According to r²SCAN+rVV10, a neutral Co-on-Hf antisite defect (CoHf) in HfZrCoSi<sub>2</sub> (C2/m) (30-atom host supercell, chemical potentials taken from the elemental phases) (remark: doubtful: it includes the strain energy of another functional's geometry) has an E<sub>f</sub> of 2.6 eV. According to r2SCAN, a neutral Te self-interstitial (Te<sub>i</sub>) in HgZnSeTe (P3m1) (32-atom host supercell, chemical potentials taken from the elemental phases) has an E<sub>f</sub> of 3.2 eV. According to LDA, a neutral F interstitial in In3GaAs4 (R3m) (48-atom cell, from the pure elements) (remark: doubtful: it includes the strain energy of another functional's geometry) has an E<sub>f</sub> of -2.6 eV. According to PBEsol, a neutral missing Si atom (VSi) (site 2 of 2) in Y<sub>8</sub>Si<sub>5</sub>As (I-4) (28-atom host supercell, chemical potentials taken from the elemental phases) has an E<sub>f</sub> of 2.7 eV. According to PBEsol, a neutral missing Cd atom (VCd) (next to 4 Te) in MgCd<sub>4</sub>Se<sub>2</sub>Te<sub>3</sub> (Cm) (30-atom host supercell, chemical potentials taken from the elemental phases) has an E<sub>f</sub> of 2.4 eV. According to LDA, a neutral Al-on-Y antisite defect (AlY) in LaYZnAl (F-43m) (32-atom host supercell, chemical potentials taken from the elemental phases) has an E<sub>f</sub> of 0.7 eV. According to rev-vdW-DF2, a neutral missing Au atom (VAu) (next to 1 Au and 2 Ga) in Sr<sub>2</sub>Au<sub>3</sub>Ga (Pmm2) (24-atom host supercell, chemical potentials taken from the elemental phases) (remark: doubtful: it includes the strain energy of another functional's geometry) has an E<sub>f</sub> of 1.4 eV. According to r2SCAN, a neutral Ga vacancy (13-fold site) in BaRhPd2Ga4 (R-3m) (32-atom cell, from the pure elements) has an E<sub>f</sub> of 1.4 eV. At the PBEsol level, a neutral Cu-on-Si antisite defect (CuSi) in Ba<sub>2</sub>CuGeSi<sub>2</sub> (Fmmm) (24-atom host supercell, chemical potentials taken from the elemental phases) shows an E<sub>f</sub> of 1.4 eV. According to LAK, a neutral Sn vacancy (4-fold site) in Pd2Sn4Sb (R-3m) (28-atom cell, from the pure elements) (remark: doubtful: it includes the strain energy of another functional's geometry) has an E<sub>f</sub> of -0.2 eV. At the r2SCAN level, a neutral Ni vacancy (site 2 of 3) in ScNi7 (P-6m2) (24-atom cell, Sc-rich) (remark: doubtful: it includes the strain energy of another functional's geometry) shows an E<sub>f</sub> of 0.8 eV. At the BEEF-vdW level, neutral F at an interstitial site (F<sub>i</sub>) in ZnIn<sub>5</sub>Te<sub>8</sub> (C2) (28-atom host supercell, chemical potentials taken from the elemental phases) (remark: doubtful: it includes the strain energy of another functional's geometry) shows an E<sub>f</sub> of -3.7 eV. At the TM level, a neutral missing Ga atom (VGa) in YPt<sub>4</sub>GaAl<sub>2</sub> (R-3m) (32-atom host supercell, chemical potentials taken from the elemental phases) (remark: doubtful: it includes the strain energy of another functional's geometry) shows an E<sub>f</sub> of 1.7 eV. At the SG4 level, neutral F at an interstitial site (F<sub>i</sub>) in In<sub>5</sub>AlAs<sub>4</sub>Sb<sub>2</sub> (P3m1) (36-atom host supercell, chemical potentials taken from the elemental phases) (remark: doubtful: it includes the strain energy of another functional's geometry) shows an E<sub>f</sub> of -2.4 eV. At the vdW-DF-C09 level, a neutral missing P atom (VP) (next to 1 Au, 1 P and 2 Pd) in Pd<sub>3</sub>AuP<sub>8</sub> (R-3) (24-atom host supercell, chemical potentials taken from the elemental phases) (remark: doubtful: it includes the strain energy of another functional's geometry) shows an E<sub>f</sub> of 1.8 eV. At the r²SCAN+SOC level, a neutral missing Ta atom (VTa) in Hf<sub>2</sub>TaMoSi<sub>2</sub> (Pmc2<sub>1</sub>) (24-atom host supercell, chemical potentials taken from the elemental phases) shows an E<sub>f</sub> of 3.5 eV. According to PET-OMat-S (machine-learned potential), a neutral Ge self-interstitial (Ge<sub>i</sub>) in Sn<sub>2</sub>Si<sub>6</sub>C<sub>7</sub>Ge (R3m) (48-atom host supercell, chemical potentials taken from the elemental phases) has an E<sub>f</sub> of 2.1 eV. At the HSE06 level, a neutral missing Cd atom (VCd) (site 1 of 2) in Cd<sub>2</sub>HgZn<sub>3</sub>S<sub>6</sub> (P3m1) (36-atom host supercell, chemical potentials taken from the elemental phases) (remark: doubtful: it includes the strain energy of another functional's geometry) shows an E<sub>f</sub> of 4.7 eV. At the r2SCAN level, a neutral Se self-interstitial (Se<sub>i</sub>) in NbMo<sub>3</sub>Se<sub>6</sub>Te<sub>2</sub> (P3m1) (36-atom host supercell, chemical potentials taken from the elemental phases) (remark: doubtful: it includes the strain energy of another functional's geometry) shows an E<sub>f</sub> of 1.5 eV. At the r²SCAN+rVV10 level, a neutral O vacancy (site 1 of 4) in MgSn2ZnO4 (Pm) (32-atom cell, from the pure elements) shows an E<sub>f</sub> of 4.5 eV. At the PET-OMAD-S (machine-learned potential) level, a neutral Te-on-Ga antisite defect (TeGa) (site 1 of 2) in In<sub>4</sub>Ga<sub>3</sub>Te<sub>6</sub>Se (P-1) (28-atom host supercell, chemical potentials taken from the elemental phases) shows an E<sub>f</sub> of 0.7 eV. At the PBEsol level, a neutral Co-on-Rh antisite defect (CoRh) (site 2 of 2) in Rh<sub>2</sub>CoAl<sub>4</sub> (P4/mmm) (28-atom host supercell, chemical potentials taken from the elemental phases) shows an E<sub>f</sub> of 1.0 eV. According to r²SCAN+rVV10, a neutral Pb self-interstitial (Pb<sub>i</sub>) in PbO (I4/m) (24-atom simulation cell, Pb-rich chemical potentials) has an E<sub>f</sub> of 1.8 eV. According to r2SCAN, a neutral missing O atom (VO) (2-fold site) in a sheet of WMo<sub>2</sub>O<sub>8</sub> (33-atom host supercell, chemical potentials taken from the elemental phases) has an E<sub>f</sub> of 4.7 eV. According to r2SCAN, a neutral missing Al atom (VAl) in Sr<sub>2</sub>PtAl (R3m) (28-atom host supercell, chemical potentials taken from the elemental phases) has an E<sub>f</sub> of 1.1 eV. At the r2SCAN level, a neutral missing Se atom (VSe) (site 1 of 3) in HfTiSe<sub>3</sub>Te (Pm) (24-atom host supercell, chemical potentials taken from the elemental phases) (remark: doubtful: it includes the strain energy of another functional's geometry) shows an E<sub>f</sub> of 3.0 eV. At the r2SCAN level, a neutral missing W atom (VW) in Ta<sub>2</sub>W<sub>2</sub>Ru (I4/mmm) (25-atom host supercell, chemical potentials taken from the elemental phases) shows an E<sub>f</sub> of 3.3 eV. At the r2SCAN level, a neutral missing C atom (VC) in Ge<sub>8</sub>SiC (Imm2) (50-atom host supercell, chemical potentials taken from the elemental phases) shows an E<sub>f</sub> of -1.2 eV. According to PBEsol, a neutral missing Nb atom (VNb) (site 6 of 6) in Ta<sub>2</sub>Nb<sub>6</sub>AsP<sub>7</sub> (Pm) (32-atom host supercell, chemical potentials taken from the elemental phases) has an E<sub>f</sub> of 4.7 eV. At the vdW-DF level, a neutral missing O atom (VO) (next to 2 Ta) in Pb<sub>2</sub>FeTaO<sub>6</sub> (Amm2) (30-atom host supercell, chemical potentials taken from the elemental phases) (remark: not the ground state; doubtful: it includes the strain energy of another functional's geometry) shows an E<sub>f</sub> of 4.9 eV. At the HSE06 level, a neutral missing Si atom (VSi) (site 4 of 6) in SnSi<sub>6</sub> (C2/m) (42-atom simulation cell, Sn-rich chemical potentials) (remark: doubtful: it includes the strain energy of another functional's geometry) shows an E<sub>f</sub> of 4.4 eV. At the HSE06 level, a neutral Bi vacancy in CsBiO2 (C2/c) (32-atom cell, from the pure elements) shows an E<sub>f</sub> of 4.5 eV.